tantalum in Im3̄m (under [100] uniaxial compressive stress) was studied in r²SCAN, where its min. Ta-Ta distance at max. stress (neighbors defined at zero strain) equals 2.86 Å and its d_max(Ta–Ta) at peak stress over the neighbour pairs of the undeformed lattice equals 3.38 Å.